First-principles data

fluorite calcium fluoride, native F interstitial neighboring an O atom occupying a F lattice site, q = -1, C3v by PBEsol at r²SCAN's lattice -> O-F bond distance at the defect site 2.096 Å